First-principles data

monoclinic HfO2(-111) hydroxylated to 2.3 bridged and 2.3 terminal OH groups/nm², surface O atom (bonded to 2 Hf, and to Hf of the adsorbate; 0.5 Å below the adsorbate-free surface's top heavy atom; one of 2 alike) beside the adsorbed product of the step O-H* + (O)2Hf(NEtMe)2* → (O)3Hf(NEtMe)* + HNEtMe (earlier: Hf(NEtMe)4 binds at O-H and loses NEtMe as HNEtMe, then the grafted group loses NEtMe as HNEtMe to another O-H), adsorbate coverage of 0.76 per nm²
functional: r2SCAN ΔSCF on r2SCAN+rVV10 geometries
remark: its lab check passed, but had no case like this; the product may have lower forms
binding energy Eb of the oxygen 1s level with respect to the vacuum level of the surface without adsorbates (calibrated to one measured line): 535.54 eV
binding energy offset of the oxygen 1s photoemission peak from the substrate's own peak: 0.34 eV
ΔBE_initial(O 1s) vs. substrate peak: 0.21 eV
ΔBE_final(O 1s) vs. substrate peak: 0.13 eV

bare (0001) surface of α-Al2O3, surface O atom (bonded to 2 Al, and to Si of the adsorbate; 0.3 Å above the adsorbate-free surface's top heavy atom) beside reacted SiH3(NEt2) (split into C4H12NSi (on Al and O) and H (on Al)), adsorbate coverage of 0.73 per nm²
functional: HSE06 ΔSCF on r2SCAN+rVV10 geometries
remark: its lab check passed, but had no case like this; other products may be lower
binding energy Eb of the oxygen 1s level with respect to the vacuum level of the surface without adsorbates (calibrated to one measured line): 536.82 eV
binding energy offset of the oxygen 1s photoemission peak from the substrate's own peak: 1.58 eV

pristine am-InGaZnO4 surface, surface O atom (bonded to Ga and 3 In; 2.9 Å below the adsorbate-free surface's top heavy atom) beside reacted HF (split into F (on In and Zn) and H (on O)), adsorbate coverage of 0.86 per nm²
functional: PBEsol ΔSCF on r2SCAN+rVV10 geometries
remark: its lab check passed, but had no case like this; one small patch, and a learned potential made the glass; other products may be lower
binding energy Eb of the oxygen 1s level with respect to the vacuum level of the surface without adsorbates (calibrated to one measured line): 536.49 eV
binding energy offset of the oxygen 1s photoemission peak from the substrate's own peak: 0.41 eV

OH-terminated α-cristobalite SiO2(101) bearing 4.9 single Si–OH groups per square nanometer, O atom (in Cl3HHfLaO2; bonded to H and La; accepting an H bond from O) of the adsorbed product of the step La-O-H* + HfCl4 → La-O-HfCl3* + HCl (earlier: LaCp3 binds at O-H and loses Cp as CpH, then H2O replaces the grafted group's Cp with OH, releasing CpH (twice)), adsorbate coverage of 0.61 per nm²
functional: PBEsol ΔSCF on r2SCAN+rVV10 geometries
remark: its lab check passed, but had no case like this; the product may have lower forms
binding energy Eb of the oxygen 1s level with respect to the vacuum level of the surface without adsorbates (calibrated to one measured line): 536.48 eV
binding energy offset of the oxygen 1s photoemission peak from the substrate's own peak: -1.47 eV

bare Si(100) p(2×2) surface with tilted dimers, O atom (bonded to C) of intact adsorbed CO, adsorbate coverage of 0.85 per nm²
functional: r2SCAN ΔSCF on r2SCAN+rVV10 geometries
remark: less sure, as electrons probably drifted into a level that the hole pulls down
binding energy Eb of the oxygen 1s level with respect to the vacuum level of the surface without adsorbates (calibrated to one measured line): 538.56 eV

0.5 ML O(3-fold hollow)/Mo(110)-(2×1), surface O atom (bonded to 3 Mo, and to Al of the adsorbate; 0.2 Å above the adsorbate-free surface's top heavy atom; one of 2 alike) beside reacted AlMe3 (split into C2H6Al (on O) and CH3 (on Mo)), adsorbate coverage of 0.89 per nm²
functional: PBEsol ΔSCF on r2SCAN+rVV10 geometries
remark: its lab check passed, but had no case like this; other products may be lower
O 1s binding energy (referenced to the Fermi level, calibrated to one measured line): 531.01 eV

bare wurtzite ZnO(10-10) surface, surface O atom (bonded to 4 Zn; 1.0 Å below the surface's top heavy atom; one of 8 alike)
functional: HSE06 ΔSCF on r2SCAN+rVV10 geometries
EB(O 1s) (E_vac = 0, calibrated to one experimental line): 535.76 eV
binding energy offset of the oxygen 1s photoemission peak from the substrate's own peak: 0.39 eV

bare monoclinic ZrO2(-111), O atom (in C5HF6O2; bonded to C, and to Zr of the surface; one of 2 alike) of reacted hexafluoroacetylacetone (enol) (split into C5HF6O2 (on Zr) and H (on O)), coverage 0.75 per nm²
functional: r2SCAN ΔSCF on r2SCAN+rVV10 geometries
remark: its lab check passed, but had no case like this; other products may be lower
binding energy Eb of the oxygen 1s level with respect to the vacuum level of the surface without adsorbates (calibrated to one measured line): 537.44 eV
binding energy offset of the oxygen 1s photoemission peak from the substrate's own peak: 2.29 eV
ΔBE_initial(O 1s) vs. substrate peak: 1.46 eV
ΔBE_final(O 1s) vs. substrate peak: 0.83 eV

p(2×2)-O/Ir(111) (0.25 ML, fcc hollow), O atom (in C6H15O3Si; bonded to C and Si, and to Ir of the surface) of reacted Si(OEt)4 (split into C6H15O3Si (on Ir and O) and C2H5O (on Ir)), adsorbate coverage of 0.98 per nm²
functional: RPBE ΔSCF on r2SCAN+rVV10 geometries
remark: its lab check passed, but had no case like this; other products may be lower
O 1s binding energy (referenced to the Fermi level, calibrated to one measured line): 531.81 eV

pristine Rh(111), O atom (bonded to S) of intact adsorbed SO2, adsorbate coverage of 1.01 per nm²
functional: r2SCAN ΔSCF on r2SCAN+rVV10 geometries
O 1s binding energy (referenced to the Fermi level, calibrated to one measured line): 529.94 eV

Ru(0001), with a quarter layer of O in hcp hollows (2×2), O atom (bonded to N) of intact adsorbed N2O, coverage 0.99 per nm²
functional: RPBE ΔSCF on r2SCAN+rVV10 geometries
remark: at best metastable, as a reacted form is lower
O 1s binding energy (referenced to the Fermi level, calibrated to one measured line): 533.36 eV

(111)-oriented TiN with O on every N site of the next growth layer and H attached to one of every three such O atoms, surface O atom (bonded to H and 3 Ti; donating an H bond to Br; level with the adsorbate-free surface's top heavy atom) beside reacted HBr (split into Br (with no bond to the surface) and H (on O)), adsorbate coverage of 1.08 per nm²
functional: RPBE ΔSCF on r2SCAN+rVV10 geometries
remark: its lab check passed, but had no case like this; an idealized termination; other products may be lower
O 1s binding energy (referenced to the Fermi level, calibrated to one measured line): 531.32 eV

distorted cubic TaN(100) without adsorbates, O atom (in C5H7O; bonded to C, and to Ta of the surface) of reacted acetylacetone (enol) (split into C5H7O (on Ta) and OH (on Ta)), adsorbate coverage of 0.65 per nm²
functional: r2SCAN ΔSCF on r2SCAN+rVV10 geometries
remark: its lab check passed, but had no case like this; the thin slab distorts; the surface is metastable, as it has a lower form; the slab is probably too thin, so it may be 0.4 eV off; other products may be lower
O 1s binding energy (referenced to the Fermi level, calibrated to one measured line): 531.54 eV

monoclinic HfO2(010) between TiN(001) electrodes with 3.7 more O per nm², O atom (bonded to 1 Ti at 1.96 Å and 2 Hf at 2.02 to 2.04 Å; 0.1 Å from the defect's centre; 1.9 Å into the monoclinic HfO2(010) from the electrode's outer plane) at an O vacancy (2.0 Å into the monoclinic HfO2(010) from the electrode's outer plane) in a stack
functional: LAK ΔSCF on r2SCAN geometries
remark: atoms' shifts narrowly missed their lab check; one small model of the interface; includes a wider rearrangement of the stack; atoms move off their sites; the defect has rebonded away from its first site; the oxide's binding energies are probably too high
O 1s binding energy relative to the Fermi level, calibrated to one measured line: 530.66 eV

clean (101) face of TiO2 in the anatase structure, O atom (bonded to Mo) of intact adsorbed MoO2Cl2, adsorbate coverage of 0.86 per nm²
functional: r2SCAN ΔSCF on r2SCAN+rVV10 geometries
remark: its lab check passed, but had no case like this; partly dissociated, with a bond stretched by over 18%
binding energy Eb of the oxygen 1s level with respect to the vacuum level of the surface without adsorbates (calibrated to one measured line): 536.68 eV
binding energy offset of the oxygen 1s photoemission peak from the substrate's own peak: 1.09 eV
ΔBE_initial(O 1s) vs. substrate peak: 0.89 eV
ΔBE_final(O 1s) vs. substrate peak: 0.20 eV

bare NiSi(010), in the setting Pnma, whose b is the shortest axis, O atom (in CO; bonded to C) of reacted Cr(CO)6 (split into C5CrO5 (on Ni and Si) and CO (on Ni)), coverage 0.89 per nm²
functional: RPBE ΔSCF on r2SCAN+rVV10 geometries
remark: its lab check passed, but had no case like this; the thin slab distorts; the surface is metastable, as it has a lower form; other products may be lower
O 1s binding energy (referenced to the Fermi level, calibrated to one measured line): 532.60 eV

bare CoSi2(111), ending in a Si-Co-Si trilayer, O atom (bonded to H and C; donating an H bond to O) of intact adsorbed acetylacetone (enol), coverage 0.91 per nm²
functional: r2SCAN ΔSCF on r2SCAN+rVV10 geometries
remark: its lab check passed, but had no case like this
O 1s binding energy (referenced to the Fermi level, calibrated to one measured line): 532.91 eV